Simulation summary

[r2SCAN+rVV10 with HSE06 band edges] mullite-type Bi2Al4O9(001)/cubic strontium oxide (100): valence offset (film less substrate) = -0.0761 eV, conduction offset (film less substrate) = -0.991 eV
[r2SCAN+rVV10 with HSE06 band edges] rhombohedral rhodium trifluoride (01-12)/α-SnWO4(010): valence offset (film less substrate) = -0.666 eV, conduction offset (film less substrate) = 0.759 eV
[r2SCAN+rVV10 with HSE06 band edges] Pa-3 ZnSe2(100) on F-43m AlSb(100): valence offset (film less substrate) = -0.487 eV, conduction offset (film less substrate) = -0.388 eV
[r2SCAN+rVV10 with HSE06 band edges] cubic SiC2N4(110)/cubic YNiBi(110): valence offset (film less substrate) = -2.67 eV, conduction offset (film less substrate) = 2.68 eV
[r2SCAN+rVV10 with HSE06 band edges] cubic YAG(110)/zinc-blende aluminum antimonide (110): valence offset (film less substrate) = -3.82 eV, conduction offset (film less substrate) = 0.870 eV
[r2SCAN+rVV10 with HSE06 band edges] fluorite calcium fluoride (110)/monoclinic lanthanum disilicate (011): valence offset (film less substrate) = -2.78 eV, conduction offset (film less substrate) = -0.233 eV
[r2SCAN+rVV10 with HSE06 band edges] rhombohedral KErTe2(10-14)/titanium dioxide (100) (P4_2/mnm) (remark: 4f levels left out): valence offset (film less substrate) = 3.25 eV, conduction offset (film less substrate) = 1.52 eV
[r2SCAN+rVV10 with HSE06 band edges] chalcopyrite CuBS2(103)/paraelectric barium aluminate (0001): valence offset (film less substrate) = 1.76 eV, conduction offset (film less substrate) = -1.13 eV
[r2SCAN+rVV10 with HSE06 band edges] tetragonal InGaSb2(100) [zincblende (110)]/rhombohedral indium fluoride (01-12): valence offset (film less substrate) = 5.54 eV, conduction offset (film less substrate) = -0.785 eV
[r2SCAN+rVV10 with HSE06 band edges] monoclinic niobium pentoxide (100)/rhombohedral Sr3P2O8(01-12), lattice match 2: valence offset (film less substrate) = 0.0253 eV, conduction offset (film less substrate) = -3.40 eV
[r2SCAN+rVV10 with HSE06 band edges] silica(001) (P4_12_12)/cubic zinc sulfide (100): valence offset (film less substrate) = -1.77 eV, conduction offset (film less substrate) = 2.38 eV [lab value: the interface of SiO2 with ZnS: valence band offset = 2.8 eV (ZnS's edge is the higher, (111) face)]
[r2SCAN+rVV10 with HSE06 band edges] cubic magnesium germanide (110)/cubic barium fluoride (110), lattice match 2: valence offset (film less substrate) = 6.47 eV, conduction offset (film less substrate) = -1.94 eV
[r2SCAN+rVV10 with HSE06 band edges] γ-AgI(110)/c-BN(110): valence offset (film less substrate) = 1.72 eV, conduction offset (film less substrate) = -1.80 eV
[r2SCAN+rVV10 with HSE06 band edges] hexagonal molybdenum ditelluride (0001)/hexagonal tungsten disulfide (0001): valence offset (film less substrate) = 0.161 eV, conduction offset (film less substrate) = -0.134 eV
[r2SCAN+rVV10 with HSE06 band edges] F-43m BN(100) on P21 HfZrO4(001) [ferroelectric hafnia (100)]: valence offset (film less substrate) = 1.74 eV, conduction offset (film less substrate) = 1.82 eV
[r2SCAN+rVV10 with HSE06 band edges] hexagonal lead iodide (0001) [4H polytype]/hexagonal tungsten diselenide (0001): valence offset (film less substrate) = -1.35 eV, conduction offset (film less substrate) = -0.563 eV
[r2SCAN+rVV10 with HSE06 band edges] 4H-CdBr2(0001) [4H polytype]/hexagonal molybdenum diselenide (0001): valence offset (film less substrate) = -2.44 eV, conduction offset (film less substrate) = 0.0430 eV
[r2SCAN+rVV10 with HSE06 band edges] tetragonal tin monoxide (001)/tetragonal Ga2AsP(112) [zincblende (110)], lattice match 3: valence offset (film less substrate) = 0.218 eV, conduction offset (film less substrate) = -1.30 eV
[r2SCAN+rVV10 with HSE06 band edges] rhombohedral Ca2PI(0001)/cubic rubidium hexachlorostannate (111): valence offset (film less substrate) = 2.56 eV, conduction offset (film less substrate) = 1.11 eV
[r2SCAN+rVV10 with HSE06 band edges] Cmcm La3TaO7(001) on F-43m BeTe(100): valence offset (film less substrate) = -3.24 eV, conduction offset (film less substrate) = -0.700 eV
[r2SCAN+rVV10 with HSE06 band edges] cubic K2Pt(110)/monoclinic arsenic triselenide (010): valence offset (film less substrate) = 0.0750 eV, conduction offset (film less substrate) = -0.0649 eV
[r2SCAN+rVV10 with HSE06 band edges] zircon-type NbBO4(110)/cubic lead telluride (111): valence offset (film less substrate) = -3.79 eV, conduction offset (film less substrate) = 0.131 eV
[r2SCAN+rVV10 with HSE06 band edges] tetragonal magnesium fluoride (110)/hexagonal cadmium sulfide (10-10): valence offset (film less substrate) = -4.11 eV, conduction offset (film less substrate) = 3.33 eV
[r2SCAN+rVV10 with HSE06 band edges] monoclinic strontium germanate (11-1)/orthorhombic germanium selenide (001), lattice match 2: valence offset (film less substrate) = -3.39 eV, conduction offset (film less substrate) = 0.548 eV
[r2SCAN+rVV10 with HSE06 band edges] monoclinic strontium pyroborate (001)/tetragonal copper indium sulfide (110), lattice match 2: valence offset (film less substrate) = -2.93 eV, conduction offset (film less substrate) = 2.05 eV
[r2SCAN+rVV10 with HSE06 band edges] orthorhombic palladium tetrafluoride (010)/tetragonal bismuth oxychloride (001): valence offset (film less substrate) = -1.66 eV, conduction offset (film less substrate) = -2.07 eV
[r2SCAN+rVV10 with HSE06 band edges] rhombohedral germanium telluride (11-20)/titanium dioxide (110) (P4_2/mnm): valence offset (film less substrate) = 3.09 eV, conduction offset (film less substrate) = 0.425 eV
[r2SCAN+rVV10 with HSE06 band edges] Fm-3m CeO2(111) on P-3m1 CaI2(0001): valence offset (film less substrate) = -0.192 eV, conduction offset (film less substrate) = -0.994 eV
[r2SCAN+rVV10 with HSE06 band edges] tetragonal barium tungstate (101)/orthorhombic disilicon dinitride oxide (110): valence offset (film less substrate) = -0.907 eV, conduction offset (film less substrate) = -1.34 eV
[r2SCAN+rVV10 with HSE06 band edges] antifluorite magnesium silicide (111)/rhombohedral SnSb2Te4(0001): valence offset (film less substrate) = 0.477 eV, conduction offset (film less substrate) = 0.796 eV
[r2SCAN+rVV10 with HSE06 band edges] orthorhombic thorium disulfide (100)/tetragonal barium titanate (100), lattice match 2: valence offset (film less substrate) = 2.18 eV, conduction offset (film less substrate) = 0.539 eV
[r2SCAN+rVV10 with HSE06 band edges] Pn-3m Cu2O(110) on R-3m RbLuSe2(10-14): valence offset (film less substrate) = 0.385 eV, conduction offset (film less substrate) = -0.318 eV